Calculated properties

orthorhombic CuGe2P3 (space group Imm2, orthorhombic)
functional: DFT (PBEsol)
volume: 19.0 Å³ per atom